First-principles data

* alpha-quartz silicon dioxide, S substituting for O paired with N substituting for O, charge 0, spin 1/2, about C1 symmetry, nucleus: O with 2 Si at 1.61 to 1.62 Å, 3.12 Å from the atom with the most spin: r2SCAN on HSE06 geometries quadrupole coupling eQVzz/h of ¹⁷O -5.23 MHz, net spin on the atom (in its Voronoi cell) 0.008 electrons